Simulation summary

amorphous In-Ga oxide (In:Ga = 1:5), Ga atom (bonded to 4 O at 1.82 to 1.91 Å), defect-free, quenched sample 5 by HSE06 on r²SCAN geometries (remark: such values missed their lab check; a learned potential made the glass) => ⁷¹Ga QCC (C_Q) 16.7 MHz
silicon vacancy near the interface between SiO2 and Si0.75Ge0.25(110) strained to the Si lattice, 6.5 Å from interface 2 on the Si0.75Ge0.25 side, 2×Ge + 2×Si neighbours, ε_F at the Si0.75Ge0.25 VBM, vs. Si by r²SCAN (remark: one site in one model; a nearby site is lower; a lower state of another sort isn't counted; not checked against measurements) => ΔE_f, charge state -2 4.28 eV
indium zinc oxide (amorphous, 1 In per 1 Zn), O atom (bonded to 3 In; to 4 In without the defect; 2.71 Å from the defect) at an O vacancy (charge +2; the missing O was bonded to 4 In; nearest metals In at 2.3 Å, In at 2.5 Å, In at 2.7 Å, In at 2.8 Å and Zn at 3.1 Å) by HSE06 on r²SCAN geometries (remark: such values missed their lab check; a learned potential made the glass; includes a lasting rearrangement of the glass) => C_Q (e²qQ/h) of ¹⁷O 5.37 MHz
SiH2Cl adsorbed on Si-terminated IrSi(011) (axes b < a < c) precovered with 4.4 PF3 per nm², cell cross-section 1.57 nm^2 by optB88-vdW//rev-vdW-DF2 (remark: the same calculation in rev-vdW-DF2 missed its lab check on clean surfaces) => formation energy E_f with respect to gaseous SiH4, HCl and H2 -1.37 eV, change in adsorption energy relative to the clean surface (positive = weaker binding) 0.95 eV
indium zinc oxide (amorphous, 2 In per 1 Zn), O atom (bonded to 2 In and 2 Zn; 3.16 Å from the defect) at an O vacancy holding one H (charge +1; as H on metal; the missing O was bonded to 3 In and 1 Zn; nearest metals Zn at 2.0 Å, In at 2.1 Å, In at 2.2 Å, In at 2.8 Å and In at 3.5 Å) by LAK on r²SCAN geometries (remark: such values missed their lab check; a learned potential made the glass; the sign means little, as η is near 1) => C_Q (e²qQ/h) of ¹⁷O -1.60 MHz
bare anatase TiO2(101), recoil ejection of O from the surface, outermost O atom with 2 O-Ti bonds to the surface, 9.947 eV recoil along the outward surface normal, 1.16 nm² cell, 0 K, single trajectory by r²SCAN molecular dynamics => instantaneous E_k of O in the surface-normal direction at 5.09 fs 7.91 eV, instantaneous E_k of O in the surface-normal direction at 11.2 fs 4.74 eV, instantaneous E_k of O in the surface-normal direction at 18.98 fs 3.05 eV, instantaneous E_k of O in the surface-normal direction at 26.69 fs 2.14 eV, instantaneous E_k of O in the surface-normal direction at 37.64 fs 1.35 eV, instantaneous E_k of O in the surface-normal direction at 52.86 fs 0.84 eV
sulfur substituted on a Ti site at the CSL interface between C54-type TiSi2(001) and bcc Ta(110), substituting for Ti 0.8 Å from the interface plane, one solute atom per 1.18 nm², matched at 6:15 surface cells, rotated by 10.7°, Ta strained by 1.6% and 0.2%, with a the shortest axis and c the longest by r²SCAN (remark: not checked against measurements; an idealized interface, with no sites tried inside the Ta; the solute relaxes over 1 Å off that site) => segregation energy relative to a substitutional site in bulk TiSi2 (negative = favorable segregation) -2.45 eV
amorphous La2Si2O7, one Ne atom, at one cell's bottleneck, in a ring of 4 La and 4 O atoms, centred 1.61 Å from the nearest atom of the undisturbed glass, closest contact Ne to O 2.23 Å by rev-vdW-DF2 on r²SCAN+rVV10 geometries (remark: not checked against measurements; a learned potential made the glass; bonds of the glass change) => percolation barrier for permeation through the glass, measured from the free gas 1.61 eV, percolation barrier for diffusion through the glass, measured from the deepest site 1.30 eV
the reaction Ti(CH3)Cp2* → TiCp2* + CH3* on Si-terminated TiSi(210) (axes b < c < a) by harmonic transition-state theory on RPBE//rev-vdW-DF2 (remark: the surface itself rearranges; only an estimate, as no saddle converged) => log10 of the forward rate coefficient in s⁻¹ at 200 °C 0.5, log10 of the forward rate coefficient in s⁻¹ at 300 °C 2.7, log10 of the forward rate coefficient in s⁻¹ at 400 °C 4.2, log10 of the reverse rate constant in s⁻¹ at 300 °C, per site at unit coverages 6.0
amorphous hydrogenated silicon-rich nitride (SiN:H) with 13 atomic percent hydrogen (simulation cell Si52N56H16), one Ar atom, at one cell's bottleneck, in a ring of 6 Si and 4 N atoms, centred 1.04 Å from the nearest atom of the undisturbed glass, closest contact Ar to Si 2.35 Å by rev-vdW-DF2 on r²SCAN+rVV10 geometries (remark: not checked against measurements; the glass is a bond-switching model; bonds of the glass change) => percolation barrier for permeation through the glass, measured from the free gas 7.28 eV, percolation barrier for diffusion through the glass, measured from the deepest site 7.42 eV
sapphire (Al2O3), Y–Y defect pair (YAl–YAl), charge +2, spin 1, about C1 symmetry, nucleus: Al with 6 O at 1.83 to 1.98 Å, 1.87 Å from the atom with the most spin by r²SCAN on HSE06 geometries => quadrupole coupling constant C_Q(²⁷Al) -2.12 MHz, spin-up minus spin-down electron count in the atom's Voronoi cell -0.006 electrons
CuAl2 (I4/mcm), randomly placed Ru atoms on Cu sites, 6.2 per 100 lattice sites, or 19% of the Cu sites, atoms at rest, averaged over directions by PBEsol + Kubo-Greenwood => residual electrical resistivity 33.4 uOhm cm, concentration-normalised residual resistivity of the defects 5.4 μΩ cm per % of sites